formula & symmetry & case & theory & remark & result \\
\hline
cubic nickel disilicide & #225 & Re solute, chemical potentials bounded by the elemental phases or spontaneous vacancy formation, competing compounds not considered & r2SCAN & not checked against measurements & activation energy for interstitial diffusion at equilibrium under Ni-rich conditions, referenced to the most stable site 6.33 eV; activation energy for interstitial diffusion at equilibrium under Si-rich conditions, referenced to the most stable site 6.66 eV \\
Ta2N & P-31m & dissolved Ir, rich limits set by the pure elements or spontaneous vacancies, ignoring other compounds & PBEsol on r2SCAN geometries & not checked against measurements; a lower, disordered structure isn't counted; this route is in doubt & activation energy for interstitial diffusion at equilibrium under Ta-rich conditions, referenced to the most stable site 4.93 eV; activation energy for interstitial diffusion at equilibrium under N-rich conditions, referenced to the most stable site 6.52 eV \\
hexagonal vanadium mononitride & #187 & Li solute, chemical potentials bounded by the elemental phases or spontaneous vacancy formation, competing compounds not considered & r2SCAN & not checked against measurements; this route is in doubt & activation energy for interstitial diffusion at equilibrium under V-rich conditions, referenced to the most stable site 3.83 eV; activation energy for interstitial diffusion at equilibrium under N-rich conditions, referenced to the most stable site 6.54 eV \\
orthorhombic zirconium disilicide & #63 & Zn solute, chemical potentials bounded by the elemental phases or spontaneous vacancy formation, competing compounds not considered & PBEsol on r2SCAN geometries & not checked against measurements & activation energy for interstitial diffusion at equilibrium under Zr-rich conditions, referenced to the most stable site 4.50 eV; activation energy for interstitial diffusion at equilibrium under Si-rich conditions, referenced to the most stable site 3.36 eV \\
RuSi & Pm-3m & dissolved Ag, rich limits set by the pure elements or spontaneous vacancies, ignoring other compounds & r2SCAN & not checked against measurements; this route is in doubt & activation energy for interstitial diffusion at equilibrium under Ru-rich conditions, referenced to the most stable site 8.02 eV; activation energy for interstitial diffusion at equilibrium under Si-rich conditions, referenced to the most stable site 7.75 eV \\
hexagonal niobium disilicide & #180 & W solute, chemical potentials bounded by the elemental phases or spontaneous vacancy formation, competing compounds not considered & RPBE on r2SCAN geometries & not checked against measurements & activation energy for interstitial diffusion at equilibrium under Nb-rich conditions, referenced to the most stable site 4.95 eV; activation energy for interstitial diffusion at equilibrium under Si-rich conditions, referenced to the most stable site 6.53 eV \\
cubic trinickel silicide & #221 & Rh solute, chemical potentials bounded by the elemental phases or spontaneous vacancy formation, competing compounds not considered & PBEsol on r2SCAN geometries & not checked against measurements & activation energy for interstitial diffusion at equilibrium under Ni-rich conditions, referenced to the most stable site 4.81 eV; activation energy for interstitial diffusion at equilibrium under Si-rich conditions, referenced to the most stable site 5.51 eV \\
hexagonal niobium mononitride & #187 & Ti solute, chemical potentials bounded by the elemental phases or spontaneous vacancy formation, competing compounds not considered & optB86b-vdW on r2SCAN geometries & not checked against measurements; this route is in doubt & activation energy for interstitial diffusion at equilibrium under Nb-rich conditions, referenced to the most stable site 11.41 eV; activation energy for interstitial diffusion at equilibrium under N-rich conditions, referenced to the most stable site 14.08 eV \\
hexagonal molybdenum monocarbide & #187 & Sn solute, chemical potentials bounded by the elemental phases or spontaneous vacancy formation, competing compounds not considered & optB86b-vdW on r2SCAN geometries & not checked against measurements & activation energy for interstitial diffusion at equilibrium under Mo-rich conditions, referenced to the most stable site 9.04 eV; activation energy for interstitial diffusion at equilibrium under C-rich conditions, referenced to the most stable site 9.49 eV \\
hexagonal palladium silicide & #189 & Co solute, chemical potentials bounded by the elemental phases or spontaneous vacancy formation, competing compounds not considered & r2SCAN & not checked against measurements; this route is in doubt & activation energy for interstitial diffusion at equilibrium under Pd-rich conditions, referenced to the most stable site 2.68 eV; activation energy for interstitial diffusion at equilibrium under Si-rich conditions, referenced to the most stable site 2.70 eV \\
TiSi2 & Fddd & dissolved Cr, rich limits set by the pure elements or spontaneous vacancies, ignoring other compounds & r2SCAN & not checked against measurements; this route is in doubt & activation energy for interstitial diffusion at equilibrium under Ti-rich conditions, referenced to the most stable site 2.52 eV; activation energy for interstitial diffusion at equilibrium under Si-rich conditions, referenced to the most stable site 3.84 eV \\
TiC & Fm-3m & dissolved Na, rich limits set by the pure elements or spontaneous vacancies, ignoring other compounds & PBEsol on r2SCAN geometries & not checked against measurements & activation energy for interstitial diffusion at equilibrium under Ti-rich conditions, referenced to the most stable site 3.78 eV; activation energy for interstitial diffusion at equilibrium under C-rich conditions, referenced to the most stable site 4.45 eV \\